When NaTaN2 (I-42d) is calculated with PET-MAD-S 1.6 (machine-learned potential), the cell volume per atom is 15.8 A^3/atom.
We ran HSE06 on gallium substituting for zinc (site 1 of 3) in CdHg2Zn3S6 (P3m1) (1 in 12) and found that its calculated widest gap in the density of states around E_F is 1.158 eV and its calculated HOMO-LUMO energy gap ΔE_HL is 0.000 eV.
We ran MS1 on a neutral missing barium atom (4-fold site) in Ba8Pt5 (Amm2) (26-atom cell) and found that its near-Fermi-level density of states (DOS, window half-width ≈ 0.4 eV) is 0.611 states/eV per atom.
When K2YScTe8 (P422) is calculated with r2SCAN, the bulk modulus B is 30 GPa.
When a neutral tungsten-on-aluminum antisite (site 2 of 5) in ordered W0.5Mo0.5Al5 (P312) (36-atom cell, from the pure elements) is calculated with HSE06 (remark: doubtful: it includes the strain energy of another functional's geometry), the E_f is 1.20 eV.
We ran SG4 on the (001) surface of BaHfS3 (Pnma) (3.5 Å film) and found that its ionisation energy is 4.63 eV.
We ran HISS on the (001) surface of Rb (I4/mmm) (10.7 Å film) (remark: doubtful) and found that its near-Fermi-level density of states (DOS, window half-width ≈ 0.2 eV) is 1.088 states/eV per atom.
When the (100) surface of FeRh2Ge (I4/mmm) (7.9 Å film) is calculated with WC, the net magnetic moment μ is 0.96 μ_B/atom.